{"compound": "Ba2BiInS5", "space_group": "Cmc2_1", "system": "Va_S[0], Wyckoff 4a, (x, y, z) = (0, 0.5, 0.91), S-rich chemical potentials", "method": "r2SCAN+rVV10", "formation energy [eV]": 2.41}
{"compound": "Sr2CoTaO6", "space_group": "Fm-3m", "system": "Sr vacancy", "method": "r2SCAN with HSE06 band edges", "remark": "further charges may be stable", "transition level above valence band (+2/-1) [eV]": 0.10, "transition level below conduction band (+2/-1) [eV]": 3.88, "transition level above valence band (-1/-2) [eV]": 0.51, "transition level below conduction band (-1/-2) [eV]": 3.47}